Simulation summary

a free-standing (-101) film of 8 cation layers cut from monoclinic (P21/c) HfO2, with 3 NH3 taken up on each face per 35 Å² cell by r2SCAN+rVV10 (remark: not checked against measurements) → mean Bader charge q_B of μ_3-O at the surface -1.31 e, mean cation–OH bond distance for 1-fold coordinated OH at the surface 2.04 Å, net Bader charge averaged over surface OH units each bonded to 1 metal ion -0.71 e